First-principles data

With HSE06 ΔSCF on r2SCAN+rVV10 geometries, we obtain for a C atom (in C5HF6O2, which has no bond to the surface; bonded to O and 2 C; one of 2 alike) of reacted hexafluoroacetylacetone (enol) (split into C5HF6O2 (with no bond to the surface) and H (on N)) on (0001) surface of β-Si₃N₄ with NH₂ and NH coverages of 6.0 and 6.0 nm⁻² (θ = 0.67 nm⁻²) (remark: not checked against measurements; other products may be lower; less sure, as electrons probably drifted into a level that the hole pulls down) a core-level C 1s binding-energy shift (relative to C bonded to O and 2 C in gaseous Hhfac, a mean over 2 such atoms) of -3.40 eV.
With harmonic transition-state theory on RPBE//rev-vdW-DF2, we obtain for the Hf(NH₃)F₄*-to-Hf(NH₂)(HF)F₃* step over the Hf/N-terminated HfN(100) facet a log10 of the forward rate constant in s⁻¹ at 200 °C of -3.9, a log10 of the forward rate constant in s⁻¹ at 300 °C of -1.0, a log10 of the forward rate constant in s⁻¹ at 400 °C of 1.0 and a log10(k_rev/s⁻¹) at 300 °C of 12.4.
With PBEsol on HSE06 geometries, we obtain for a Cr_Al center in corundum (aluminum oxide) (charge -2, spin 5/2, about C3 symmetry, nucleus: Al with 6 O at 1.80 to 2.10 Å, 2.87 Å from the atom with the most spin, mean of 3 alike) (remark: the isotropic part lacks core polarization) a ²⁷Al isotropic hyperfine coupling constant of 1.32 MHz and a ²⁷Al anisotropic hyperfine constant b (A∥ = a + 2b) of 0.79 MHz.
Calculations on an In atom (in C2H6InO; bonded to O and C, and to 2 O of the surface) of the adsorbed product of the step O-InEt2* + H2O → O-InEt(OH)* + C2H6 (earlier: InEt3 binds at O-H and loses Et as C2H6) on hydroxylated (0001) slab of wurtzite ZnO (bridging OH: 5.6 nm⁻²) (θ = 0.92 nm⁻²) with r2SCAN on r2SCAN+rVV10 geometries (remark: the slab has an unscreened polarization field; the product may have lower forms) yield a ground-state QTAIM charge of In of 1.60 e, a Bader charge on In in the core-hole state, including the charge of the hole of 1.98 e and an increase in the adsorbate's Bader electron population with the core hole (an overestimate of the charge transfer) of 0.33.
With hybrid DFT (HSE06), we obtain for a Si dangling bond (backed by two Si and one O) with added CH3 near the interface of HfO2/SiO2 on Si(001) (0.5 Å deep in Si, interface 4, bottom Si(001)/SiO₂ interface) (remark: one site in one model; the site was built around H, so may be tight; a lower structure may be missing; its depth differs with its charge; not checked against measurements) an EB vs. free CH₃ radical, positive if bound, constant charge 0 of 3.44 eV, an energy released on binding a free CH₃ radical, EF at the VBM of Si of 3.20 eV, a CH₃-radical binding energy, positive if bound, Fermi level at the gap center of Si of 3.44 eV and an E_bind (gas-phase CH₃ radical reference, >0 = bound), EF = E_CBM of Si of 3.41 eV.
With DFT (r2SCAN), we obtain for a single interstitial B atom in a-Ta₃₉Al₁₄N₄₇ (initially placed in the largest voids and relaxed, averaged over sites) (remark: this method missed its lab check; a learned potential made the glass; some hops don't start from their lowest state; single hops understate the barrier to diffusion) a lowest single-hop migration barrier of 1.14 eV and a solution energy at the easiest hop's saddle against bulk B of 2.00 eV.
With r2SCAN+rVV10, we obtain for the band of the bend of OH bonded to Hf (mixed with the bend of OH bonded to two Hf; Hf-O stretch of OH bonded to two Hf; the lower in wavenumber of 2 such; one mode per cell) on amorphous HfO₂ surface with 6.7 OH groups per nm² (supercell cross-section 1.2 nm²) (remark: one small patch, and a learned potential made the glass) a relative contribution of the named vibration to the band of 48 %.
With DFT (r2SCAN), we obtain for Al diffusion along the coincidence interface of Cu(111) with Ta-terminated trigonal Ta2N(0001) (13:9 coincidence cell, rotation angle 13.9°, Ta₂N strained by -1.2% and -1.2%) (remark: this method missed its lab check; an idealized interface) an Em of the substitutional Al–Cu vacancy pair along [-101] of 1.31 eV and an Em of the substitutional Al–Cu vacancy pair along [1-21] of 1.31 eV.
Calculations on a Ce_Mg center in MgZnO₂ (Pmc2₁) (alloy with an ordered atomic arrangement) with DD-RSH-CAM (remark: not checked against measurements) yield a zero-phonon line (ZPL) for hole capture at q = +1 of 3.13 eV, a relaxation energy for hole capture in charge state +1 of 1.36 eV, a ⟨ħω⟩ (h⁺ capture, initial q = +1) of 71 meV, a lower bound to the Huang-Rhys S factor for hole capture at a centre in charge state +1 of 19.3, a classical activation barrier to radiationless hole capture at a centre of charge +1 of 0.57 eV and a peak emission energy Eem for hole capture at charge +1 (if radiative) of 1.77 eV.
With r2SCAN ΔSCF on r2SCAN+rVV10 geometries, we obtain for a C atom (in C9H21O6Ti; bonded to 3 H and C; one of 6 alike) of the adsorbed product of the step O-Ti(OiPr)3* + O3 → O-Ti(OiPr)2(OCMe2-OOOH)* (earlier: Ti(OiPr)4 binds at O-H and loses OiPr as iPrOH) on hydroxylated (001) face of anatase-phase TiO₂ bearing 4.7 terminal OH groups per square nanometer (θ = 0.78 nm⁻²) (remark: not checked against measurements; the real surface's full reconstruction is left out; the product may have lower forms) a core-level C 1s binding-energy shift (relative to C bonded to 3 H and C in gaseous Ti(OiPr)4) of -0.21 eV and an initial-state part of the C 1s shift (relative to C bonded to 3 H and C in gaseous Ti(OiPr)4) of 0.58 eV.
With PBEsol on r2SCAN+rVV10 geometries, we obtain for a polar o-phase (Pca21) Hf₀.₅Zr₀.₅O₂ (111) layer between two grounded Rh (111) contacts (6 cation planes thick, ordered alloy, fcc Rh strained to fit the film, abrupt single-domain model, polarization counted from cubic fluorite, with 1 O removed for each outermost cation at its top interface, polarized toward the top interface) (remark: not checked against measurements) a top-interface CBO shift from the stoichiometric-interface value of -0.71 eV.
With DFT (r2SCAN), we obtain for vacancy-mediated titanium diffusion in zirconium carbide (Fm-3m) (Zr-site substitutional–vacancy pair, vacancy also on the Zr site) (remark: this method missed its lab check; a lower path may be missing) an extrinsic diffusion activation energy (fixed vacancy concentration) of 4.72 eV.